{"compound": "ZrGeSi2O8", "space_group": "I-4", "system": "+0.75% biaxial strain in the (001) plane", "method": "rigid-ion Morse (force field)", "energy difference ΔE with respect to the unstrained lattice [meV atom⁻¹]": 2.023, "direction-averaged in-plane stress σip (positive for tension) [GPa]": 4.355}
{"compound": "cubic InN", "system": "-4.5% biaxial strain in the (001) plane", "method": "PBE+D3", "energy difference ΔE with respect to the unstrained lattice [meV atom⁻¹]": 29.75, "direction-averaged in-plane stress σip (positive for tension) [GPa]": -6.928}
{"compound": "pyrophanite (MnTiO3)", "system": "-1.5% biaxial strain in the (0001) plane", "method": "rigid-ion Morse (force field)", "energy difference ΔE with respect to the unstrained lattice [meV atom⁻¹]": 5.890, "direction-averaged in-plane stress σip (positive for tension) [GPa]": -5.712}
{"compound": "Ti3VO8", "space_group": "Cmmm", "system": "-1.2% biaxial strain in the (001) plane", "method": "MACE-MPA-0 (machine-learned potential)", "energy difference ΔE with respect to the unstrained lattice [meV atom⁻¹]": 2.678, "direction-averaged in-plane stress σip (positive for tension) [GPa]": -3.432}
{"compound": "ordered Ge0.9Si0.1", "space_group": "#119", "system": "+2.4% shear strain between [001] and [100]", "method": "PET-MAD-S 1.6 (machine-learned potential)", "energy difference ΔE with respect to the unstrained lattice [meV atom⁻¹]": 1.858, "shearing stress [GPa]": 1.107}
{"compound": "ZrNbO4", "space_group": "P-4m2", "system": "+0.75% biaxial strain in the (001) plane", "method": "PET-MAD-S 1.6 (machine-learned potential)", "energy difference ΔE with respect to the unstrained lattice [meV atom⁻¹]": 2.165, "direction-averaged in-plane stress σip (positive for tension) [GPa]": 4.246}
{"compound": "BaAlSiH", "space_group": "P3m1", "system": "-0.8% biaxial strain in the (0001) plane", "method": "PET-MAD-S 1.6 (machine-learned potential)", "energy difference ΔE with respect to the unstrained lattice [meV atom⁻¹]": 1.083, "direction-averaged in-plane stress σip (positive for tension) [GPa]": -1.034}
{"compound": "Cu2TlSe2", "space_group": "#139", "system": "+2.4% biaxial strain in the (100) plane, other dimensions held", "method": "PET-MAD-S 1.6 (machine-learned potential)", "energy difference ΔE with respect to the unstrained lattice [meV atom⁻¹]": 6.392, "direction-averaged in-plane stress σip (positive for tension) [GPa]": 1.906}